Calculated properties

Formula & Symmetry & Method & Result \\
\hline
NiCu₄Au₂ & I4/mmm & r²SCAN & mean interband ε2 from 800 to 2500 nm 33 \\
SrLa5Se6 & C2/m & r2SCAN+rVV10 & elastic constant (C46) 28.1 GPa \\
Sc₃Au₂Hg₃ & P-62m & r²SCAN & volume 21 Å³ per atom \\
AcFe₃(BO₃)₄ & R32 & r2SCAN+U & mean Bader charge (Fe) 2.02 e; mean Bader charge (Ac) 2.37 e; mean Bader charge (B) 2.42 e; mean Bader charge (O) -1.51 e \\